Formula, Space group, Case, Theory, Result
Zr2Pd2InP, I-42d, -, HSE, threshold energy for strong absorption (10 per micrometer) 1.448 eV; power reflection coefficient at 589 nm 49.18 %; index of refraction at 589 nm 4.904; extinction coefficient at 589 nm 1.934; index of refraction at 193 nm 1.890; extinction coefficient at 193 nm 2.402
HfZrSbAs, P3̄m1, -, LDA, density of states within about 0.4 eV of the Fermi energy 0.306 states/eV per atom
FeCo₄Sn₅, P4/mmm, -, r2SCAN+rVV10, net magnetic moment μ 0.47 μB/atom
B1 BeO, -, -, rMGGAC, CBM effective mass 0.44 m0
Al₂Ga₂N₃As, P3m1, -2.4% uniaxial strain along [0001], GGA-PBEsol, density of states within about 0.2 eV of the Fermi energy 0.125 states/eV per atom; total energy per atom referenced to zero strain 5.453 meV atom⁻¹; applied uniaxial stress (σ > 0 for tension) -4.881 GPa
Hf₃Rh, Cmcm, on the lattice of Ti3Rh, PET-OMat-S (machine-learned potential), VRH shear modulus G 52.29 GPa; VRH Young's modulus 147.4 GPa; Hill-averaged Poisson ratio 0.410; isotropic aggregate VP 4.518 km/s; shear sound speed (polycrystalline) 1.767 km/s; elastic-constant Debye temperature TD 237.5 K
GeSnS₂Te₂, P3̄m1, -, vdW-DF2, cell volume per atom 29.5 A^3/atom
Pb4Mg2Se5Te, P-3m1, on the lattice of Pb4Cd2Se5Te, PET-OMat-S (machine-learned potential), single-crystal elastic constant C44 29.14 GPa; Hill-averaged Poisson ratio 0.277; isotropic aggregate VP 3.247 km/s; shear sound speed (polycrystalline) 1.805 km/s; elastic-constant Debye temperature TD 195.4 K